Simulation summary

In2ScAlO6 (C2/m)
functional: DFT (r2SCAN)
calculated band gap: 2.21 eV

Au3NbS3Se (R3m), on the lattice of Ag3NbS3Se
functional: mTASK
hole mass (harmonic mean over directions): 0.573 m_e